First-principles data

* zinc-blende ZnSe (F-43m), vacancy of Se, charge +2, atom: Se with 4 Zn at 2.37 to 2.49 Å, 4.0 Å from the defect: PBEsol ΔSCF on r2SCAN geometries (remark: such values missed their lab check, which had only other elements) change in selenium 3d binding energy from its perfect-crystal value 0.72 eV
* a-HfO₂ on monolayer WSe₂, Se atom (bonded to 3 W at 2.50 Å; 3.5 Å from the defect's centre; 1.4 Å into the monolayer WSe2 from the other interface) at a Se vacancy (charge -1; spin moment 1 μB; 1.6 Å into the monolayer WSe2 from the interface) in a stack: r2SCAN ΔSCF on HSE06+D3(BJ) geometries (remark: atoms' shifts narrowly missed their lab check; one small model of the interface; the mean of any spin-split line) Se 3d core-level shift from the average line within undefected single-layer WSe₂ -0.54 eV